First-principles data

Formula & Symmetry & System & Functional & Ionization energy [eV] \\
\hline
InAl3As3Sb & P3m1 & (11-20) surface, 8.3 Å film & GAM & 5.0 \\